Calculations on MnPd₄PtAs (P4/mmm, tetragonal) with r2SCAN yield a mean imaginary part of the interband dielectric function from 800 to 2500 nm of 32.